Simulation summary

Task: estimate the r2SCAN+rVV10 result for a surface O atom (bonded to 2 Si, and to Al of the adsorbate; 1.5 Å below the adsorbate-free surface's top heavy atom) beside intact adsorbed AlMe2Cl on CH3-functionalized a-SiO2 with 4.1 Si-CH3 sites per nm² (coverage 0.69 × 10¹⁴ cm⁻²) (remark: one small patch, and a learned potential made the glass).
Answer: smallest bond length d(O–Si) 1.64 Å, maximum O–Si bond length 1.68 Å and distance from surface O to the bonded Al atom of the adsorbate 2.05 Å